Computed values

GaN, Li replacing Ga complexed with B replacing Ga, net spin moment: 1 μB for charge -1, 0 μB for charge -2
functional: DD-r²SCAN
remark: such values missed their lab check
E_rel (q = -1, from the q = -2 geometry): 0.78 eV
Huang–Rhys factor S for relaxation in charge state -1 from the geometry of charge state -2: 16
ħω_eff, charge state q = -1, along the -1/-2 configuration coordinate: 43 meV
E_rel (q = -2, from the q = -1 geometry): 0.89 eV
Huang–Rhys factor S for relaxation in charge state -2 from the geometry of charge state -1: 17
ħω_eff, charge state q = -2, along the -1/-2 configuration coordinate: 48 meV

4H-SiC, Cl replacing C complexed with a C antisite on the Si site, on the hexagonal site of C and the quasi-cubic site of Si, magnetic moment 1 μB at charge +2 and 0 μB at charge +1, metastable configuration at charge +2
functional: hybrid DFT (HSE06)
remark: such values missed their lab check
E_rel (q = +2, from the q = +1 geometry): 0.67 eV
Huang–Rhys factor S for relaxation in charge state +2 from the geometry of charge state +1: 10
ħω_eff, charge state q = +2, along the +2/+1 configuration coordinate: 61 meV
E_rel (q = +1, from the q = +2 geometry): 0.41 eV
Huang–Rhys factor S for relaxation in charge state +1 from the geometry of charge state +2: 6.8
ħω_eff, charge state q = +1, along the +2/+1 configuration coordinate: 54 meV